DFT results

Task: estimate the r2SCAN result for Bi₂Ge₂S₅ (space group No. 62).
Answer: total magnetic moment per atom 0.0 Bohr magnetons per atom

Task: estimate the r2SCAN result for Ag₆AuSc₅(SeO₄)₁₂ (space group No. 12).
Answer: total magnetic moment per atom 0.0 Bohr magnetons per atom